Q: What does DFT-HSE06 give for Mg on Ba's site in tetragonal BaTiO3 (space group P4mm) (remark: the perfect host is probably unstable at 0 K; this charge state isn't settled)?
A: The r_min(Mg–O), charge state q = +4 is 2.01 Å and the distance of the Mg atom from the lattice site, charge +4 is 0.84 Å.